{"compound": "O vacancy with added 2 H near the interface of orthorhombic Hf0.5Zr0.5O2(100) on amorphous SiO2", "system": "0.3 Å from interface 1, on the orthorhombic Hf0.5Zr0.5O2 side", "method": "r²SCAN", "remark": "one site in one model; a metastable level in HSE06; the same calculation in HSE06 missed its lab check", "ε(0/-1) above the valence band of orthorhombic-phase Hf0.5Zr0.5O2 [eV]": 4.34, "ε(-1/-2) above the valence band of orthorhombic-phase Hf0.5Zr0.5O2 [eV]": 3.97}